formula	space group	case	functional	electronic DOS in a window of about ±0.4 eV centered on the Fermi energy [states/eV per atom]
Ca2Au3InGa4	P-4m2	Cd substituting for Ga (site 1 of 3), 12.5% Cd	DFT (LDA)	0.422